Calculations on RbSr2AsI2 in P-3m1 with r2SCAN yield a ρ<sub>calc</sub> of 4.10 g/cm^3, an energy above the convex hull of competing phases of 20 meV/atom and an E<sub>coh</sub> per atom of 3.31 eV/atom.
Calculations on CaGeTe<sub>2</sub> in Pm with HSE06 yield a calculated bandgap of 1.32 eV.